{"compound": "Sn2ScLiO6", "space_group": "R3, #146", "system": "with the lattice vectors of LiAlSn2O6", "method": "LDA", "calculated Eg (direct) [eV]": 3.314}